Calculated properties

When a Ga atom (bonded to 6 O; 2.33 Å from the defect) at interstitial H (charge +1; as a hydroxyl; nearest metals Ga at 2.3 Å, Ga at 2.4 Å, Ga at 2.7 Å, Ga at 2.7 Å and Ga at 3.0 Å) in amorphous form of Ga₂O₃ is calculated with LAK on r²SCAN geometries (remark: such values missed their lab check; a learned potential made the glass), the quadrupole coupling C_Q of ⁷¹Ga is -17.3 MHz.

When a Ga atom (bonded to 5 O at 1.82 to 2.31 Å) in a-Ga-Zn-O (cation ratio Ga:Zn = 5:1) (non-defective cell, melt-quench realization 4) is calculated with LAK on r²SCAN geometries (remark: such values missed their lab check; a learned potential made the glass), the quadrupole coupling C_Q of ⁷¹Ga is 23.8 MHz.

We ran HSE06 on r²SCAN geometries on a Ga atom (bonded to 5 O; 3.90 Å from the defect) at interstitial H (charge -1; as H on metal; nearest metals In at 1.8 Å, Ga at 1.9 Å, Ga at 2.6 Å, In at 2.7 Å and Ga at 3.2 Å) in amorphous In-Ga oxide (In:Ga = 1:2) (remark: such values missed their lab check; a learned potential made the glass; usually not the lowest form at this charge) and found that its quadrupole coupling C_Q of ⁷¹Ga is -24.8 MHz.

We ran LAK on r²SCAN geometries on a Ga atom (bonded to 5 O; to 4 O without the defect; 2.54 Å from the defect) (the lower in coupling of 2 such) at interstitial H (charge -1; as a hydroxyl; nearest metals Ga at 2.4 Å, Zn at 2.4 Å, Ga at 2.5 Å, Ga at 2.5 Å and In at 2.8 Å) in amorphous In-Ga-Zn-O (In:Ga:Zn = 1:4:1) (remark: such values missed their lab check; a learned potential made the glass; metals trap two of the electrons, and in HSE06 such forms are almost never as stable as charge +1) and found that its quadrupole coupling C_Q of ⁷¹Ga is -15.0 MHz.

We ran r²SCAN with semicore states on a Ga atom (bonded to 4 O at 1.81 to 1.89 Å) in amorphous Ga-Zn oxide (Ga:Zn = 1:1) (defect-free, quenched sample 4) (remark: such values missed their lab check; a learned potential made the glass) and found that its quadrupole coupling C_Q of ⁷¹Ga is 18.1 MHz.

We ran LAK on r²SCAN geometries on a Ga atom (bonded to 4 O; 3.25 Å from the defect) at an O vacancy holding one H (charge -1; as H on metal; the missing O was bonded to 2 In and 1 Ga; nearest metals In at 1.9 Å, In at 2.1 Å, Ga at 2.4 Å, Ga at 3.3 Å and Ga at 3.4 Å) in amorphous In-Ga-Zn-O (In:Ga:Zn = 3:2:1) (remark: such values missed their lab check; a learned potential made the glass; it may ionize in a larger cell; metals trap two of the electrons, and in HSE06 such forms are almost never as stable as charge +1) and found that its quadrupole coupling C_Q of ⁷¹Ga is -19.9 MHz.

When a Ga atom (bonded to 4 O; to 5 O without the defect; 2.53 Å from the defect) at an O vacancy with one H 2.1 Å away (charge -1; as H on metal; the missing O was bonded to 1 In and 2 Ga; the metals nearest to the vacant site are Ga at 1.4 Å, In at 1.7 Å, Ga at 2.5 Å, Ga at 3.4 Å and Ga at 3.4 Å) in a-In-Ga-O (cation ratio In:Ga = 1:1) is calculated with r²SCAN (remark: such values missed their lab check; a learned potential made the glass; the structure isn't a minimum in HSE06; metals trap two of the electrons, and in HSE06 such forms are almost never as stable as charge +1), the quadrupole coupling C_Q of ⁷¹Ga is 29.0 MHz and the field-gradient asymmetry η is 0.68.

We ran r²SCAN with semicore states on a Ga atom (bonded to 4 O at 1.79 to 1.95 Å) in amorphous In-Ga-Zn oxide (In:Ga:Zn = 2:3:1) (defect-free, quenched sample 8) (remark: such values missed their lab check; a learned potential made the glass) and found that its quadrupole coupling C_Q of ⁷¹Ga is -33.0 MHz.

We ran r²SCAN with semicore states on a Ga atom (bonded to 5 O at 1.84 to 2.10 Å) in a-Ga-Zn-O (cation ratio Ga:Zn = 2:1) (non-defective cell, melt-quench realization 8) (remark: such values missed their lab check; a learned potential made the glass) and found that its quadrupole coupling C_Q of ⁷¹Ga is -20.0 MHz.

When a Ga atom (bonded to 4 O at 1.84 to 1.87 Å) in a-Ga-Zn-O (cation ratio Ga:Zn = 1:2) (non-defective cell, melt-quench realization 4) is calculated with r²SCAN with semicore states (remark: such values missed their lab check; a learned potential made the glass), the quadrupole coupling C_Q of ⁷¹Ga is 10.9 MHz.

We ran LAK on r²SCAN geometries on a Ga atom (bonded to 4 O; 3.21 Å from the defect) at an O vacancy with one H 4.1 Å away (charge +1; as H on metal; the missing O was bonded to 3 Ga; the metals nearest to the vacant site are Ga at 2.2 Å, Ga at 2.6 Å, Ga at 2.9 Å, Ga at 3.1 Å and Ga at 3.1 Å) in a-In-Ga-O (cation ratio In:Ga = 1:5) (remark: such values missed their lab check; a learned potential made the glass) and found that its quadrupole coupling C_Q of ⁷¹Ga is 15.3 MHz.

When a Ga atom (bonded to 4 O; 2.67 Å from the defect) at interstitial H (charge -1; as a hydroxyl; nearest metals Zn at 2.6 Å, Zn at 2.7 Å, Ga at 2.7 Å, In at 2.8 Å and Ga at 2.9 Å) in amorphous In-Ga-Zn-O (In:Ga:Zn = 1:3:2) is calculated with r²SCAN (remark: such values missed their lab check; a learned potential made the glass; metals trap two of the electrons, and in HSE06 such forms are almost never as stable as charge +1), the quadrupole coupling C_Q of ⁷¹Ga is 13.4 MHz and the field-gradient asymmetry η is 0.50.

When a Ga atom (bonded to 4 O; 2.38 Å from the defect) at an O vacancy holding two H (charge +2; as one H on metal and a hydroxyl; the missing O was bonded to 4 In; nearest metals In at 2.1 Å, In at 2.2 Å, In at 2.5 Å, In at 2.6 Å and Ga at 3.6 Å) in a-In-Ga-O (cation ratio In:Ga = 2:1) is calculated with r²SCAN (remark: such values missed their lab check; a learned potential made the glass), the quadrupole coupling C_Q of ⁷¹Ga is 20.7 MHz and the field-gradient asymmetry η is 0.72.

When a Ga atom (bonded to 5 O; 3.46 Å from the defect) at interstitial H (charge -1; as H on metal; nearest metals Zn at 1.6 Å, In at 2.0 Å, In at 2.7 Å, Ga at 3.1 Å and In at 3.4 Å) in amorphous In-Ga-Zn-O (In:Ga:Zn = 3:1:1) is calculated with LAK on r²SCAN geometries (remark: such values missed their lab check; a learned potential made the glass; usually not the lowest form at this charge), the quadrupole coupling C_Q of ⁷¹Ga is -10.7 MHz.